DFT results

Al3Ta thermal ALD (TaCl5/purge/Al(N(CH3)2)3/purge/H2/purge) on the Al-terminated (110) surface of Al3Ta, doses: 10 Pa for 2 s then 100 Pa for 10 s then 100 Pa for 10 s, with 5 s purges
functional: a mean-field microkinetic model on r²SCAN+rVV10//rev-vdW-DF2 (worse than guessing on published processes)
remark: this model missed its lab check; saturation is unsure, as dense layers rebuild the surface; the cycles deposit an excess of the co-reactant's metal, off the film's composition, with solid TaN favoured; the amount may depend on the film's assumed reach; the co-reactant alone keeps depositing its own metal
net number of Al atoms deposited per unit area per cycle at 400 °C: 200 atoms/nm²
net number of Ta atoms deposited per unit area per cycle at 400 °C: 4.2 atoms/nm²

thermal ALD of CoAl on Al/Co-terminated CoAl(110) from Co(iPr-dad)2, then Al(CH3)2Cl, then H2, doses: 10 Pa for 2 s then 100 Pa for 10 s then 100 Pa for 10 s, with 5 s purges, iPr-dad: 1,4-diisopropyl-1,4-diazabutadiene
functional: a mean-field microkinetic model on optB88-vdW//rev-vdW-DF2 (worse than guessing on published processes)
remark: this model missed its lab check; the model has no sink for the precursor's carbon, so any that stays limits growth; self-limited growth
net number of Al atoms deposited per unit area per cycle at 400 °C: 0.98 atoms/nm²
net number of Co atoms deposited per unit area per cycle at 400 °C: 0.91 atoms/nm²

thermal ALD of IrAl on Al/Ir-terminated IrAl(110) from IrCp(CO)2, then AlI3, then H2, doses: 10 Pa for 2 s then 100 Pa for 10 s then 100 Pa for 10 s, with 5 s purges
functional: a mean-field microkinetic model on RPBE//rev-vdW-DF2 (worse than guessing on published processes)
remark: this model missed its lab check; the model has no sink for the precursor's carbon, so any that stays limits growth; self-limited growth, with solid C favoured
net number of Al atoms deposited per unit area per cycle at 300 °C: 0.49 atoms/nm²
net number of Ir atoms deposited per unit area per cycle at 300 °C: 0.49 atoms/nm²
net number of Al atoms deposited per unit area per cycle at 400 °C: 0.91 atoms/nm²
net number of Ir atoms deposited per unit area per cycle at 400 °C: 0.91 atoms/nm²

thermal ALD of NiAl on Al/Ni-terminated NiAl(110) from Ni(Me-amd)2, then Al(CH3)3, then H2, doses: 10 Pa for 2 s then 100 Pa for 10 s then 100 Pa for 10 s, with 5 s purges, Me-amd: N,N'-dimethylacetamidinate
functional: a mean-field microkinetic model on r²SCAN+rVV10//rev-vdW-DF2 (worse than guessing on published processes)
remark: this model missed its lab check; growth from the precursor alone may be false; the precursor already loosens a ligand as it lands; the model has no sink for the precursor's carbon, so any that stays limits growth; unlimited, CVD-like growth from an endless supply of gas, off the film's composition, with solid C favoured
net number of Al atoms deposited per unit area per cycle at 400 °C: 22 atoms/nm²
net number of Ni atoms deposited per unit area per cycle at 400 °C: 12 atoms/nm²

RhCl3/AlH3(N(CH3)3) thermal ALD process for RhAl on Al/Rh-terminated RhAl(110), doses: 10 Pa for 2 s then 100 Pa for 10 s, with 5 s purges
functional: a mean-field microkinetic model on rev-vdW-DF2 (worse than guessing on published processes)
remark: this model missed its lab check; growth from the precursor alone may be false; saturation is unsure, as dense layers rebuild the surface; unlimited, CVD-like growth from an endless supply of gas, off the film's composition, with solid C favoured; the co-reactant alone keeps depositing its own metal; growth may be false, as a reactant would probably just condense
net number of Al atoms deposited per unit area per cycle at 200 °C: 17000 atoms/nm²
net number of Rh atoms deposited per unit area per cycle at 200 °C: 3.2 atoms/nm²
net number of Al atoms deposited per unit area per cycle at 300 °C: 1.4e+06 atoms/nm²
net number of Rh atoms deposited per unit area per cycle at 300 °C: 94 atoms/nm²
net number of Al atoms deposited per unit area per cycle at 400 °C: 1.1e+07 atoms/nm²
net number of Rh atoms deposited per unit area per cycle at 400 °C: 3000 atoms/nm²

thermal ALD of TiAl on Al-terminated γ-TiAl(110) from Ti(CH3)Cl3, then AlH3(N(CH3)3), doses: 10 Pa for 2 s then 100 Pa for 10 s, with 5 s purges
functional: a mean-field microkinetic model on r²SCAN+rVV10//rev-vdW-DF2 (worse than guessing on published processes)
remark: this model missed its lab check; growth from the precursor alone may be false; the model has no sink for the precursor's carbon, so any that stays limits growth; some by-products' volatility is assumed; saturation is unsure, as dense layers rebuild the surface; the slab's lower magnetic state isn't used; no growth of TiAl, with solid TiC favoured; that may be false, as this functional puts deposition too far uphill; not yet steady
net number of Al atoms deposited per unit area per cycle at 100 °C: 0.00 atoms/nm²
net number of Ti atoms deposited per unit area per cycle at 100 °C: 0.0057 atoms/nm²

thermal ALD of Al3Ti on Al-terminated Al3Ti(110) from TiF4, then Al(N(CH3)2)3, then H2, doses: 10 Pa for 2 s then 100 Pa for 10 s then 100 Pa for 10 s, with 5 s purges
functional: a mean-field microkinetic model on r²SCAN+rVV10//rev-vdW-DF2 (worse than guessing on published processes)
remark: this model missed its lab check; saturation is unsure, as dense layers rebuild the surface; no growth of Al3Ti, with solid TiN favoured; that may be false, as this functional puts deposition too far uphill; not yet steady; the outcome rests on a by-product's vapour pressure, which is very unsure
net number of Al atoms deposited per unit area per cycle at 400 °C: -0.13 atoms/nm²
net number of Ti atoms deposited per unit area per cycle at 400 °C: -0.042 atoms/nm²

thermal ALD of Al3Sc on Al/Sc-terminated Al3Sc(111) from Sc(MeCp)3, then Al(C2H5)3, doses: 10 Pa for 2 s then 100 Pa for 10 s, with 5 s purges
functional: a mean-field microkinetic model on rev-vdW-DF2 (worse than guessing on published processes)
remark: this model missed its lab check; growth from the precursor alone may be false; the precursor already loosens a ligand as it lands; the model has no sink for the precursor's carbon, so any that stays limits growth; no growth of Al3Sc, with solid C favoured; that may be false, as this functional puts deposition too far uphill; the co-reactant alone keeps depositing its own metal; not yet steady
net number of Al atoms deposited per unit area per cycle at 300 °C: 0.58 atoms/nm²
net number of Sc atoms deposited per unit area per cycle at 300 °C: 0.00 atoms/nm²

thermal ALD of RuAl on Al-terminated RuAl(100) from RuH2(PF3)4, then AlH(CH3)2, doses: 10 Pa for 2 s then 100 Pa for 10 s, with 5 s purges
functional: a mean-field microkinetic model on r²SCAN+rVV10//rev-vdW-DF2 (worse than guessing on published processes)
remark: this model missed its lab check; growth from the precursor alone may be false; the cycles deposit an excess of the co-reactant's metal, with solid AlP favoured; the co-reactant alone keeps depositing its own metal
net number of Al atoms deposited per unit area per cycle at 300 °C: 1.8 atoms/nm²
net number of Ru atoms deposited per unit area per cycle at 300 °C: 0.00 atoms/nm²

thermal ALD of CuAl2 on Al-terminated θ-CuAl2(001) from [CuI]3, then Al(CH3)3, doses: 10 Pa for 2 s then 100 Pa for 10 s, with 5 s purges
functional: a mean-field microkinetic model on rev-vdW-DF2 (worse than guessing on published processes)
remark: this model missed its lab check; growth from the precursor alone may be false; saturation is unsure, as dense layers rebuild the surface; unlimited, CVD-like growth from an endless supply of gas, off the film's composition, with solid C favoured
net number of Al atoms deposited per unit area per cycle at 200 °C: 0.00 atoms/nm²
net number of Cu atoms deposited per unit area per cycle at 200 °C: 0.30 atoms/nm²